Calculated properties

tetragonal ordered Mg₀.₆Zn₀.₄Te [I4̄m2]
functional: DFT (LDA)
remark: doubtful: it includes the strain energy of another functional's geometry
formation energy per atom: -0.63 eV per atom

monoclinic cadmium mercury zinc selenide (CdHgZnSe₃) [Cc]
functional: PBEsol+D3(BJ)
remark: doubtful: it includes the strain energy of another functional's geometry
formation energy per atom: -0.39 eV per atom

SnPb2SiO8 [C2/m]
functional: DFT (PBEsol)
formation energy per atom: -1.46 eV per atom

rhombohedral Ga₃AlInCuO₈ [R3m]
functional: BEEF-vdW
remark: doubtful: it includes the strain energy of another functional's geometry
formation energy per atom: -1.81 eV per atom

monoclinic yttrium scandium indium telluride (YSc₂In₃Te₆) [C2/m]
functional: DFT (PBEsol)
formation energy per atom: -0.87 eV per atom

tetragonal Ca-Cu-Ni-Ga compound CaCuNiGa₂ [I4̄m2]
functional: AM05
formation energy per atom: -0.34 eV per atom

CdHgZn2Se4 [P-42m]
functional: hybrid DFT (HSE06)
remark: doubtful: it includes the strain energy of another functional's geometry
formation energy per atom: -0.69 eV per atom

trigonal silver indium ruthenium hydride (AgInRuH₆) [P312]
functional: SevenNet-0+D3(BJ) (machine-learned potential)
formation energy per atom: 0.01 eV per atom

Ti2Si [I4/mcm]
functional: PET-OMat-S (machine-learned potential)
formation energy per atom: -0.69 eV per atom

monoclinic YHSe₂ [P2₁/m]
functional: vdW-DF2
formation energy per atom: -1.21 eV per atom

Hf5C [R-3m]
functional: r2SCAN+D3(BJ)
formation energy per atom: -0.34 eV per atom

tetragonal sodium silver hydride (NaAgH₃) [I4/mmm]
functional: DFT (PBEsol)
formation energy per atom: -0.02 eV per atom

orthorhombic Nb-Ni compound NbNi₂ [Immm]
functional: AM05
formation energy per atom: -0.26 eV per atom

tetragonal Sr-Ga-Sn compound SrGaSn₃ [I4mm]
functional: DFT (PBEsol)
formation energy per atom: -0.32 eV per atom

tetragonal ordered HfTiGe₀.₅Si₀.₅ [P4mm]
functional: vdW-DF-cx
formation energy per atom: -0.75 eV per atom

trigonal lithium strontium rhodium fluoride (LiSrRhF₆) [P312]
functional: PET-MAD-S 1.6 (machine-learned potential)
formation energy per atom: -2.97 eV per atom